{"compound": "zinc-blende AsGa", "space_group": "F-43m, cubic", "system": "interstitial titanium (Ti_{i}), charge +2, spin 1, about C3v symmetry, nucleus: As with 4 Ga at 2.48 to 2.52 Å and 1 Ti at 2.87 Å, 2.87 Å from the atom with the most spin, mean of 3 alike", "method": "PBEsol on HSE06 geometries", "remark": "the isotropic part lacks core polarization; in a test radical the isotropic part was over 25% off the all-electron value", "isotropic part of the ⁷⁵As hyperfine interaction [MHz]": 1.99, "b(⁷⁵As) (anisotropic hf term, A∥ = a + 2b) [MHz]": 11.9}